formula  space group  method  volume [Å³/atom]
VOBr3  Aem2  HSE06+D3  35.6
Pd5CuCd4  P4/mmm  DFT (PBEsol)  15.9